Computed values

HSE06 predicts that P6Pr2Sr3U [C2/m, No. 12] (remark: 4f levels left out) has a calculated bandgap energy of 1.2 eV.